Compound	Space group	Case	Theory	Remark	Result
monoclinic Mg3Zn4O7	No. 12	neutral Zn vacancy defect (VZn) (site 2 of 2), 28-atom simulation cell	r2SCAN meta-GGA	-	net spin moment of the cell 2 μB; largest spin moment on one atom 0.301 μB
monoclinic Ta4Nb4AsP7	No. 8	neutral Nb vacancy defect (VNb) (site 4 of 4), 32-atom simulation cell	HSEsol	-	density of states within about 0.4 eV of the Fermi level 0.276 states/eV per atom
YSc2N3	Cmcm	(100) surface, 11.4 Å film	TASK	-	ionization potential 3.13 eV
tetragonal Pt6CuIn	No. 123	-	HSE06 hybrid DFT	doubtful: the average over energy may be far from the value at the Fermi level itself, and can even change the other way	density of states within about 0.4 eV of the Fermi level 0.619 states/eV per atom
tetragonal HfZr3VN5	No. 107	-	HSE06 hybrid DFT	not the ground state	net magnetic moment 0.25 μB per atom
tetragonal CaPb(110) surface	No. 123	15.1 Å thick film	SOGGA	-	work function 2.99 eV
tetragonal WTiO4(110) surface	No. 109	11.9 Å thick film	OFR2	-	work function 4.57 eV
tetragonal Ni3ZnAl2	No. 123	-	GAM	-	density of states within about 0.4 eV of the Fermi level 0.512 states/eV per atom
Co3Si	Cmcm	(001) surface, 10.9 Å film	DFT (PBEsol)	-	surface energy 2.87 J/m²
orthorhombic ordered Mg0.5Zn0.5S(001) surface	No. 62	13.7 Å thick film	HSE06 hybrid DFT	-	ionization potential 6.37 eV
cubic MnRuCoSi(110) surface	No. 216	8.1 Å thick film	DFT (PBEsol)	-	density of states within about 0.2 eV of the Fermi level 0.847 states/eV per atom; spin polarisation near the Fermi level 36.06 %; largest spin moment on one atom 3.374 μB
tetragonal FePt2(001) surface	No. 139	22.6 Å thick film	MEAM (force field)	-	surface energy 2.23 J/m²